a dielectric-dependent hybrid+SOC run on BiAlO3/NaTaO3 heterostructure grown on NaTaO3(001) finished: valence band offset (BiAlO3 relative to NaTaO3) = 0.627 eV, calculated band gap Eg of BiAlO3 = 2.861 eV, calculated band gap Eg of NaTaO3 = 4.481 eV
r2SCAN+rVV10 with HSE06 band edges run on bilayer with GaGeTe on top of PtSeS (remark: this method failed a lab check: barrier for holes) finished: valence band offset (PtSeS relative to GaGeTe) = -1.258 eV
r2SCAN+rVV10 run on L12 VRh3(111) with a tetragonal WSi2(110) overlayer finished: work of separation per unit area = 5.25 J m⁻², shortest distance across the interface = 2.49 angstrom, contact potential difference Φ(WSi2) − Φ(VRh3) = -0.84 eV
r2SCAN+rVV10 with HSE06 band edges run on tetragonal Ga2AsP(112) [zincblende (110)]/tetragonal AlInP2(112) [zincblende (110)] interface, lattice match 2 (remark: not checked against measurements) finished: valence band offset (Ga2AsP relative to AlInP2) = 0.50 eV, conduction band offset (Ga2AsP relative to AlInP2) = 0.07 eV
a dielectric-dependent hybrid+SOC run on SrSnxTi1−xO3 (x = 0.5)/SrSnO3 heterostructure grown on PrScO3(001) finished: valence band offset (SrSn0.5Ti0.5O3 relative to SrSnO3) = 0.422 eV, calculated band gap Eg of SrSn0.5Ti0.5O3 = 5.014 eV, calculated band gap Eg of SrSnO3 = 4.331 eV
r2SCAN with HSE06 band edges run on TaSi on amorphous HfO2 (remark: a learned potential made the glass; doubtful) finished: p-type Schottky barrier height = 3.864 eV
r2SCAN+rVV10 with HSE06 band edges run on RuAl(110)/YAlO3(100) finished: n-type Schottky barrier height = 3.05 eV
DFT (r2SCAN) run on CaSr/a-Al2O3 (remark: a learned potential made the glass) finished: metal work function after separation from the dielectric = 2.644 eV
r2SCAN+rVV10 run on cubic YPt3(111) with a TiSi2(010) [Fddd] overlayer finished: work of separation per unit area = 3.78 J m⁻², shortest distance across the interface = 2.31 angstrom, contact potential difference Φ(TiSi2) − Φ(YPt3) = 0.22 eV
r2SCAN+rVV10 run on hexagonal YCuO2(11-20) with a cubic LaMg(110) overlayer finished: shortest distance across the interface = 2.05 angstrom, interface dipole potential step ΔV = 1.01 eV
r2SCAN+rVV10 run on CoAl(110)/4H-structured SiC(11−20) finished: vertical distance across the interface = 1.77 angstrom
r2SCAN+rVV10 with HSE06 band edges run on P4/mmm TiAl(110) on Fd-3m MgAl2O4(100) (remark: this method failed a lab check: a barrier's change between two metals on one substrate) finished: n-type Schottky barrier height = 2.63 eV, p-type Schottky barrier height = 4.64 eV
HSE06+SOC run on InAs0.625Sb0.375/In0.8125Al0.1875As on GaSb(001) (remark: a layer has next to no gap) finished: conduction band offset (In0.8125Al0.1875As relative to InAs0.625Sb0.375) = 0.078 eV, valence band offset (InAs0.625Sb0.375 relative to In0.8125Al0.1875As) = 0.447 eV, calculated band gap Eg of InAs0.625Sb0.375 = 0.022 eV, calculated band gap Eg of In0.8125Al0.1875As = 0.548 eV
r2SCAN+rVV10 run on orthorhombic BaSiO3(001) with a tetragonal ZnSiAs2(100) overlayer finished: work of separation per unit area = 0.34 J m⁻², shortest distance across the interface = 1.93 angstrom, interface dipole potential step ΔV = 2.02 eV
r2SCAN+rVV10 run on hexagonal MgB2(10-11) with a WC-type MoP(10-11) overlayer finished: work of separation per unit area = 3.04 J m⁻², shortest distance across the interface = 2.11 angstrom, contact potential difference Φ(MoP) − Φ(MgB2) = 0.95 eV
r2SCAN+rVV10 run on I-4 ZnAl2Se4(100) on I41/amd BaCu2O2(001) finished: work of separation per unit area = 0.39 J m⁻², shortest distance across the interface = 2.34 angstrom, interface dipole potential step ΔV = 0.75 eV